First-principles data

r²SCAN+D3(BJ) predicts that BaCdOS (11-20) (No. 186) (film 6.3 angstroms in thickness) has an electron affinity of 2.34 eV.